| formula | system | method | remark | ΔG°(25 °C) [kJ mol⁻¹] |
|---|---|---|---|---|
| aqueous conversion of [WO(C6H4O2)(OH)(H2O)2] (distorted octahedral, doublet, ligand bound by 2 phenolic O) to [WO(C6H4O2)(OH)(H2O)] (trigonal bipyramidal, doublet, ligand bound by 2 phenolic O) | balanced by liquid water; ligand, in any protonation state: catecholate | LC-ωPBE-D3(BJ)/SMD//B3LYP-D4 with no outer waters | not checked against measurements | -1.4 |
| aqueous conversion of [WF2(OH)2(H2O)2] (distorted octahedral, triplet) to [WOF2(H2O)3] (octahedral, singlet) | balanced with H2O(l) | ωB97M-V/SMD//B3LYP-D4 with no outer waters | not checked against measurements | 49.3 |
| aqueous conversion of [Ca(SO4)(H2O)7] (square antiprismatic, singlet, ligand bound by 1 sulfuryl O) to [Ca(SO4)(H2O)6] (capped trigonal prismatic, singlet, ligand bound by 1 sulfuryl O) | balanced by liquid water; ligand, in any protonation state: sulfate | LC-ωPBE-D3(BJ)/SMD//B3LYP-D4 with no outer waters | not checked against measurements | -10.0 |
| the aqueous conversion of [Cu(C3H4N2)2(OH)(H2O)2]⁺ (square pyramidal, doublet, ligand bound by 2 ring N, protonated at ring N ×2) to [Cu(C3H3N2)(C3H4N2)(H2O)3]⁺ (square pyramidal, doublet, ligand bound by 2 ring N, protonated at ring N) | balanced by liquid water; ligand, in any protonation state: pyrazole | ωB97M-V/SMD//B3LYP-D4 with 12 explicit outer waters and a learned potential's vibrations | not checked against measurements; unsure by about 10 kJ/mol | 8.0 |
| aqueous conversion of [Ba(C2H4NO2)(H2O)8]⁺ (capped square antiprismatic, singlet, ligand bound by 1 carboxyl O) to [Ba(C2H4NO2)(H2O)7]⁺ (dodecahedral, singlet, ligand bound by 1 carboxyl O) | balanced by liquid water; ligand, in any protonation state: glycinate | PBE0-D3(BJ)/SMD//B3LYP-D4 with no outer waters | not checked against measurements | -2.7 |
| the aqueous conversion of [MoO2(C2HO4)2(H2O)] (distorted octahedral, singlet, ligand bound by 3 carboxyl O, protonated at carboxyl O ×2) to [MoO2(C2HO4)2(H2O)2] (octahedral, singlet, ligand bound by 2 carboxyl O, protonated at carboxyl O ×2) | balanced by liquid water; ligand, in any protonation state: oxalate | PBE0-D3(BJ)/SMD//B3LYP-D4 with no outer waters | not checked against measurements | 17.7 |
| the aqueous conversion of [Zr(P2O7)(H2O)6] (square antiprismatic, singlet, ligand bound by 2 phosphoryl O) to [Zr(HP2O7)(OH)(H2O)4] (pentagonal bipyramidal, singlet, ligand bound by 2 phosphoryl O, protonated at phosphoryl O) | balanced by liquid water; ligand, in any protonation state: pyrophosphate | LC-ωPBE-D3(BJ)/SMD//B3LYP-D4 with no outer waters | not checked against measurements | -20.5 |
| aqueous conversion of [Ru(C6H4O2)2(OH)(H2O)]²⁻ (octahedral, doublet, ligand bound by 4 phenolic O) to [Ru(C6H4O2)2(OH)(H2O)2]²⁻ (octahedral, doublet, ligand bound by 3 phenolic O) | balanced by liquid water; ligand, in any protonation state: catecholate | PBE0-D3(BJ)/SMD//B3LYP-D4 with no outer waters | not checked against measurements | 35.1 |
| aqueous conversion of [Fe(C2O4)(OH)(H2O)3]⁻ (octahedral, quintet, ligand bound by 2 carboxyl O) to [Fe(C2O4)(OH)(H2O)]⁻ (tetrahedral, quintet, ligand bound by 2 carboxyl O) | balanced by liquid water; ligand, in any protonation state: oxalate | ωB97M-V/SMD//B3LYP-D4 with no outer waters | not checked against measurements | 11.3 |
| aqueous conversion of [TiO(C2H4O2)(OH)2]²⁻ (distorted square pyramidal, singlet, ligand bound by 2 alcohol O) to [TiO(C2H5O2)(OH)3]²⁻ (square pyramidal, singlet, ligand bound by 1 alcohol O, protonated at alcohol O) | balanced by liquid water; ligand, in any protonation state: ethylene glycol | LC-ωPBE-D3(BJ)/SMD//B3LYP-D4 with no outer waters | not checked against measurements | 12.5 |
| the aqueous conversion of [MoO3(C6H5O)(OH)]²⁻ (distorted trigonal bipyramidal, singlet, ligand bound by 1 phenolic O) to [MoO3(C6H5O)(OH)]²⁻ (trigonal bipyramidal, singlet, ligand bound by 1 phenolic O) | ligand, in any protonation state: phenolate | r²SCAN-D4/SMD//B3LYP-D4 with no outer waters | not checked against measurements | 16.4 |
| the aqueous conversion of [TaO(C6H4NO2)(OH)3]⁻ (distorted octahedral, singlet, ligand bound by 1 carboxyl O and 1 ring N) to [Ta(C6H4NO2)(OH)5]⁻ (pentagonal bipyramidal, singlet, ligand bound by 1 carboxyl O and 1 ring N) | balanced by liquid water; ligand, in any protonation state: picolinate | PBE0-D3(BJ)/SMD//B3LYP-D4 with no outer waters | not checked against measurements | 30.4 |
| the aqueous conversion of [Y(HSO4)(H2O)8]²⁺ (tricapped trigonal prismatic, singlet, ligand bound by 1 sulfuryl O, protonated at sulfuryl O) to [Y(HSO4)(H2O)7]²⁺ (dodecahedral, singlet, ligand bound by 1 sulfuryl O, protonated at sulfuryl O) | balanced by liquid water; ligand, in any protonation state: sulfate | PBE0-D3(BJ)/SMD//B3LYP-D4 with no outer waters | not checked against measurements | -20.0 |
| aqueous conversion of [Co(CH2N5)(CH3N5)(OH)(H2O)3]⁺ (octahedral, singlet, ligand bound by 2 ring N, protonated at ring N) to [Co(CH2N5)2(H2O)4]⁺ (octahedral, singlet, ligand bound by 2 ring N) | balanced by liquid water; ligand, in any protonation state: 5-aminotetrazolate | PBE0-D3(BJ)/SMD//B3LYP-D4 with no outer waters | not checked against measurements | 22.3 |
| aqueous conversion of [TeO(H2PO4)2(OH)3]⁻ (octahedral, singlet, ligand bound by 2 phosphoryl O, protonated at phosphoryl O ×4) to [Te(HPO4)(H2PO4)(OH)4]⁻ (octahedral, singlet, ligand bound by 2 phosphoryl O, protonated at phosphoryl O ×3) | balanced by liquid water; ligand, in any protonation state: phosphate | r²SCAN-D4/SMD//B3LYP-D4 with no outer waters | not checked against measurements | 3.7 |
| aqueous conversion of [Zr(C2H4NO2)(OH)2(H2O)3]⁺ (pentagonal bipyramidal, singlet, ligand bound by 1 amine N and 1 carboxyl O) to [Zr(C2H5NO2)(OH)3(H2O)2]⁺ (octahedral, singlet, ligand bound by 1 carboxyl O, protonated at amine N) | balanced by liquid water; ligand, in any protonation state: glycinate | r²SCAN-D4/SMD//B3LYP-D4 with no outer waters | not checked against measurements | -3.5 |